Simulation summary

When ZnGaCrO₄ [#74] is calculated with r2SCAN+U and HSE06, the high-frequency dielectric constant is 4.00, the ionic contribution to the dielectric constant is 5.81, the refr. index is 2.00, the n_max − n_min is 0.051, the reflectance in the transparent region below the gap is 0.111 and the electronic polarisability is 8.64 Å³ per formula unit.